When Cd₂CaP₂ (P3̄m1, #164) is calculated with DFT (PBE), the shear modulus (Hill average) is 34.72 GPa, the Young's modulus (Hill average) is 86.59 GPa, the elastic constant C11 is 115.0 GPa, the elastic constant C12 is 38.57 GPa and the elastic constant C13 is 30.51 GPa.
When ordered In₀.₅Ga₀.₅Se₀.₅Te₀.₅ (Ima2, #46) (+2% biaxial strain parallel to (001), zero out-of-plane strain) is calculated with DFT (PBEsol), the energy relative to the unstrained cell is 4.709 meV/atom and the mean in-plane stress, positive in tension is 1.427 GPa.
When ordered Ge₀.₄Sn₀.₆ (R3̄m, #166) is calculated with PET-MAD-S 1.6 (machine-learned potential), the volume is 30.4 Å³ per atom.
We ran DFT (PBEsol) on B₃P₂N (Cmc2₁, #36) and found that its formation energy is -0.46 eV per atom.
When Dy4Fe3C6 (R-3m) is calculated with DFT (PBE), the lattice constant a is 5.491 Å and the lattice constant c is 21.40 Å.
We ran DFT (PBEsol) on NiRuSi₄ (P4/mmm, #123) (+1.5% biaxial strain parallel to (110)) and found that its density of states within about 0.2 eV of the Fermi level is 0.352 states/eV per atom.
When PtFe2O4 (Imma) is calculated with PBE+U, the formation energy is -1.31 eV per atom.
When ordered GeS₀.₅Te₀.₅ (R3m, #160) is calculated with HSE06@PBE, the theoretical smallest direct gap is 0.510 eV.